DFT results

Compound; Space group; System; Theory; Remark; Result
CoNi3Ge2Si2; Pm; -; DFT (PBEsol); -; ⟨d⟩ from the Co site to its 10 NNs 2.479 Å
CdHg2Te3; Imm2, #44; -; Stillinger-Weber (force field); -; atomic volume 33.8 Å³ per atom
ScGaLi2O4; C2/m, #12; -; DFT (LDA); doubtful; directionally averaged hole effective mass (harmonic mean) 1.706 mₑ
Sn2AgIrHf2; R3m, #160; +1.6% uniaxial strain along [1-100], other dimensions held; SCAN; doubtful; electron band mass 0.44 mₑ
CuAg7O4; R-3m; -; mBJ; -; electron band mass 1.25 mₑ
Ti2ZrHfO8; C222, #21; +3% uniaxial strain along [010]; DFT (PBE); -; "energy relative to the unstrained structure 4.202 meV/atom; uniaxial stress (tension positive) 3.522 GPa"
Cu2TiSnO6; R3; -; DFT (PBE); -; largest atomic spin magnetic moment 0.649 μB
GeSiO4; P21; -; GW (G0W0 from PBE); -; calculated minimum vertical band gap 7.299 eV
ordered InSe0.75S0.25; -; two-dimensional (2D) nanosheet, +2% biaxial strain in its plane; DFT (PBE); -; "average nearest-neighbor distance ⟨dNN⟩ 2.654 Å; thickness between the outermost atoms 5.342 Å; minimum first-shell distance around Se 2.690 Å; longest Se–X distance (X = first-shell neighbor) 2.710 Å"
Be3PbO4; P-62c, #190; -; MACE-MPA-0 (machine-learned potential); -; "Voigt–Reuss–Hill shear modulus 61.86 GPa; Hill-averaged Young's modulus 160.2 GPa; elastic stiffness coefficient c11 248.6 GPa; elastic stiffness coefficient c12 114.6 GPa; elastic stiffness coefficient c13 51.40 GPa; elastic stiffness coefficient c33 246.1 GPa"
PtFe2CrTi4; R3m, #160; -; DFT (PBE); -; enthalpy of formation -0.45 eV per atom
ordered Hf0.4Zr0.6C; R-3m, #166; -0.5% biaxial strain in the (10-10) plane; DFT (PBE); -; out-of-plane strain normal to (10-10) 0.256 %